Calculated properties

[DFT-HSE06] MgS2 in Pa-3: volume per atom = 18.8 Å^3/atom
[DFT-PBEsol] Pb4O2SBr2 in C2/m: volume per atom = 25.0 Å^3/atom